Simulation summary

Task: estimate the PBEsol result for the (110) face of RuNiAl2 (P4/mmm) (8.4 Å film).
Answer: surface energy σ 2.20 J m-2